TlLaHf2S6 in P21/m was studied in r2SCAN+rVV10, where its volume equals 23.1 Å³ per atom.